First-principles data

a shorted capacitor of polar (Pca21) Hf0.5Zr0.5O2 (001) between W(110) electrodes, 8 cation planes thick, ordered alloy, bcc W strained to fit the film, abrupt single-domain model, polarization counted from cubic fluorite, with 1/2 O added and 1/2 H added for each outermost cation at its top interface, polarized toward the top interface / r2SCAN+rVV10 (remark: not checked against measurements) / out-of-plane internal field E<sub>int</sub> in the film (positive if parallel to the polarization): 0.9 MV/cm
a shorted capacitor of polar (Pca21) Hf0.5Zr0.5O2 (001) between Ti-ended TiN(111) electrodes, 8 cation planes thick, ordered alloy, rock-salt TiN strained to fit the film, abrupt single-domain model, polarization counted from cubic fluorite, with Mo in place of the metal of the electrode's first plane at its top interface, polarized away from the top interface / TASK on r2SCAN+rVV10 geometries (remark: not checked against measurements; the film became distorted at an interface) / out-of-plane internal field E<sub>int</sub> in the film (positive if parallel to the polarization): -6.5 MV/cm